DFT results

Crystal & Space group & System & Theory & Remark & Result \\
\hline
hydroxyl-covered monoclinic HfO2(-111) with OH densities of 2.3 nm⁻² (terminal) and 2.3 nm⁻² (bridging) & - & C atom (in C2H5Zn; bonded to 2 H, C and Zn) of the adsorbed product of the step O-H* + ZnEt2 → O-ZnEt* + C2H6, surface coverage 0.76 nm⁻² & r2SCAN ΔSCF on r2SCAN+rVV10 geometries & its lab check passed, but had no case like this; the product may have lower forms & C 1s XPS binding energy referred to the vacuum level of the surface before adsorption and calibrated to a single measured peak 288.67 eV \\
amorphous In-Zn oxide (In:Zn = 1:3) & - & O atom (bonded to 3 In; to 4 In without the defect; 2.87 Å from the defect) at an O vacancy (charge 0; the missing O was bonded to 2 In and 2 Zn; nearest metals Zn at 1.6 Å, In at 2.0 Å, Zn at 2.2 Å, In at 2.6 Å and Zn at 2.7 Å) & r²SCAN & not checked against measurements; a learned potential made the glass; it may ionize in a larger cell; with the core hole its sign may differ & O 1s BE shift (initial state only) vs. mean O BE of the defect-free film 0.01 eV; initial-state O 1s core-level shift (CLS) from the same atom's binding energy in the pristine structure -0.02 eV \\
atomic Cl adsorbed on α-cristobalite SiO2(101) with 4.9 Si-H per nm² & - & coverage 0.61 per nm², reacted: on 1 Si, H came loose from the slab, and in the surface 1 Si-H bond opened & rev-vdW-DF2//r2SCAN+rVV10 & not checked against measurements; other products may be lower & reactive adsorption energy from the gas (negative if exothermic) -0.81 eV \\
clean (111) surface of platinum & - & MoO2Cl2 adsorbed on a full inhibitor layer of bis(dimethylamino)dimethylsilane (bound by SiMe2(NMe2)2 → SiC6H17N2* + ½ H2; 1.2 per nm²), less one molecule per cell,, supercell area of 1.67 nm² & transition-state theory on r2SCAN+rVV10 & not checked against measurements; with estimated vibrations & molecular desorption activation energy from the local Arrhenius slope at 400 °C 1.54 eV; log10(A_des / s⁻¹) for molecular desorption at 400 °C 17.4; log10 of the rate constant for non-dissociative desorption in s⁻¹ at 250 °C 2.6; log10 of the rate constant for non-dissociative desorption in s⁻¹ at 400 °C 5.9; log10 of the rate constant for non-dissociative desorption in s⁻¹ at 550 °C 8.0 \\
HF-promoted aqueous hydrolysis of the Si-Si bond of Si(SiH3)F2-SiH3 (Si cluster model) & - & 3 extra explicit H2O, [etchant] = 1 M, associative pathway & ωB97M-V/C-PCM//B3LYP-D4 & this method missed its lab check & ΔG‡(25 °C, largest rise from reactants or any earlier minimum) 113.5 kJ/mol; log10(k_Eyring/s⁻¹) per bond at 25 °C with 1 mol/L etchant -7.1 \\
wurtzite AlN with La on 16.7% of the cation sites, with the dopants confined to every second basal plane & - & stress-free, Al40La8N48 cell, uniform polarization reversal through the layered hexagonal structure & HSE06 on r2SCAN+rVV10 geometries & - & theoretical E_gap (at the transition state) 2.2 eV \\
electron-impact fragmentation of ZrOCl gas into the cation ZrCl⁺ and the atomic anion O⁻ & - & - & PBE0-D3(BJ)//ωB97X-D3(BJ) & not checked against measurements & thermodynamic threshold (T = 0 K) 12.89 eV \\
clean Si(001)-2×1, with one As atom just under the site & - & reaction AsH3(g) → AsH2* + H* (dissociative adsorption) at the two atoms of one dimer (bare Si and bare Si), 2.36 nm² cell & r2SCAN+rVV10 & this method missed its lab check on barriers & energy barrier measured from the adsorbed state 0.64 eV; apparent activation energy (TS relative to the separated reactants) -0.32 eV; reverse barrier 2.01 eV \\
gas-phase dissociation ZnMe(OH) → Zn(OH) + CH3 & - & - & B2GP-PLYP-D3(BJ)//ωB97X-D3(BJ) & not checked against measurements & bond dissociation energy (BDE) at 0 K 3.16 eV \\
zincblende Si0.5Ge0.5 & - & silicon vacancy defect, an ordered alloy, charge -2, spin 1, about C3v symmetry, nucleus: Si with 4 Ge at 2.40 to 2.41 Å, 2.41 Å from the atom with the most spin, mean of 3 alike & r2SCAN on HSE06 geometries & the ground state is unsure; rough, as it's sensitive to the k-mesh; the isotropic part lacks core polarization & ²⁹Si Fermi contact term -3.58 MHz; anisotropic HF interaction constant b for ²⁹Si (defined by A∥ = a + 2b) -0.98 MHz \\
dissociation step *CCHC(CC)CHCHCC → *CCHCCHCHCC + *C2 on O/Ru(0001) with 7.9 O atoms per nm² already on the surface & - & A = 1.02 nm² & optB88-vdW//rev-vdW-DF2 & not checked against measurements; the layer rearranges into a higher form than its reference, and a lower one may exist & reaction energy at infinite separation of the adsorbed species 0.86 eV \\
CuAl2 & I4/mcm, tetragonal & isolated [001] nanowire with a diameter of 0.96 nm, made, Al16Cu8 per period, 24 atoms in total & r²SCAN & not checked against measurements; partly reconstructed from the ideal cut & energy ΔE above the bulk crystalline phase (T = 0 K) 0.516 eV/atom; excess energy per unit nominal surface area at 0 K 1.38 J m-2 \\